CH₂(ads) on clean Rh(111), non-dissociative adsorption, θ = 1.01 nm⁻² | vdW-DF2 (remark: at best metastable, as a reacted form is lower in r2SCAN+rVV10) | minimum C-Rh distance between adsorbate C and surface Rh 2.07 Å
CH₃C(CH₂)CH₃/RhAl(110) with mixed Al/Rh termination | rev-vdW-DF2 | nearest surface Rh distance from adsorbate C 2.24 Å | longest C-C bond length in the adsorbate 1.51 Å